crystal	symmetry	system	theory	formation energy E<sub>f</sub> [eV]
rhombohedral Zn<sub>3</sub>InGaO<sub>6</sub>	No. 160	V<sub>Zn</sub>[0], Zn-rich chemical potentials	r2SCAN	6.4
tetragonal ordered Mg<sub>0.8</sub>Cd<sub>0.2</sub>Te	No. 82	V<sub>Te</sub>[0], Te-rich chemical potentials	r2SCAN+rVV10	3.4
monoclinic Sc<sub>2</sub>Ti<sub>2</sub>O<sub>7</sub>	No. 12	V<sub>Sc</sub>[0], Sc-rich chemical potentials	r2SCAN	13.6
trigonal Li<sub>2</sub>CaO<sub>2</sub>	No. 164	V<sub>O</sub>[0], O-rich chemical potentials	r2SCAN	7.3